crystal	theory	result
Fm-3m ThN(100) on top of P4/nmm LaCuOS(001)	r²SCAN+rVV10	shortest distance across 1.99 Å; interface dipole -1.02 eV
Pm-3m PrHg(110) on P-43m Cu3NbSe4(110)	r²SCAN+rVV10	shortest distance across 2.60 Å; interface dipole -0.446 eV
Pm-3m CsBr(110) on top of P-6c2 BaTiSi3O9(0001)	r²SCAN+rVV10	shortest distance across 2.75 Å
P63/mmc C(0001) on Fdd2 Au2O3(110)	r²SCAN+rVV10	shortest distance across 1.44 Å; interface dipole -1.71 eV
R-3m B(11-20) on top of P3121 GeO2(10-11)	r²SCAN+rVV10	shortest distance across 1.41 Å; interface dipole -0.00388 eV
Fdd2 Sr3P4(110) on top of F-43m InP(100)	r²SCAN+rVV10	shortest distance across 2.17 Å
Im-3m Nb(100) on top of Pnma Cs2S(001), fit 4	r²SCAN+rVV10	shortest distance across 2.61 Å; interface dipole 3.05 eV
Cmcm SrSn(010) on top of P-31m SrSb2O6(10-11)	r²SCAN+rVV10	shortest distance across 2.07 Å; interface dipole -2.55 eV
C2/m NbSb2(001) on top of R-3c Ga2O3(01-12)	r²SCAN+rVV10	shortest distance across 2.03 Å; interface dipole -0.113 eV
P4/mmm NbRu(111) on I41/amd TaBO4(110)	r²SCAN+rVV10	shortest distance across 2.06 Å; interface dipole -0.627 eV
I-42d ZnGeAs2(100) on top of Cmc21 SrBi2Ta2O9(100)	r²SCAN+rVV10	shortest distance across 1.82 Å; interface dipole -0.622 eV
P4/mmm TiAl(101) on top of P-3m1 Ba5Nb4O15(0001)	r²SCAN+rVV10	shortest distance across 1.89 Å; interface dipole 2.09 eV